LAK with a full core hole on r2SCAN geometries run on non-crystalline In-Ga oxide of metal composition In:Ga = 1:1, O atom (neighbours Ga at 1.81 Å (which has 4 O), Ga at 1.83 Å (4 O), In at 2.19 Å (6 O); 1.63 Å from the defect) at an O vacancy (charge +2; the missing O was bonded to 1 In and 3 Ga; nearest metals In at 2.0 Å, Ga at 2.3 Å, Ga at 2.5 Å, Ga at 2.6 Å and Ga at 2.9 Å), 1 eV broadening, energies calibrated against the measured ZnO peak (remark: such values missed their lab check; a learned potential made the glass) finished: position of the 5th of 6 absorption peaks at the O K edge = 544.0 eV, position of the 6th of 6 absorption peaks at the O K edge = 547.4 eV
DD-r2SCAN run on baddeleyite-type HfO2, substitutional Re on the Hf site (ReHf), net magnetization 0 μB (q = -3), 1 μB (q = -4), metastable geometry for q = -3 (remark: one charge is never the lowest (negative U); a lower electronic state was found) finished: mass-weighted atomic displacement between the relaxed -3 and -4 charge states = 2.57 amu^½ Å, ΔR_max between charge states -3 and -4 = 0.17 Å